Computed values

Q: What does r2SCAN give for a Σ5(310) grain boundary in Cu, second form?
A: The grain boundary energy per unit area is 1.28 J m⁻², the excess free volume is 0.283 Å and the specific GB resistivity γ is 0.2059 fΩ m².

Task: estimate the r2SCAN result for form 2 of the Σ5(100) twist CSL boundary in Mo.
Answer: grain boundary energy per unit area 2.58 J m⁻² and excess free volume 0.325 Å

Task: estimate the r2SCAN result for a grain boundary on the (213̄0) plane in Ru.
Answer: grain boundary energy per unit area 1.87 J m⁻², excess free volume 0.314 Å and specific GB resistivity γ 0.6118 fΩ m²

Q: What does PET-MAD (a learned potential) give for a Σ11 (113) coincidence site lattice (CSL) boundary in Rh?
A: The grain boundary energy per unit area is 0.428 J m⁻² and the excess free volume is 0.133 Å.

Task: estimate the r2SCAN result for the Ir Σ19(331) grain boundary.
Answer: grain boundary energy per unit area 1.42 J m⁻², excess free volume 0.322 Å and specific GB resistivity γ 0.6436 fΩ m²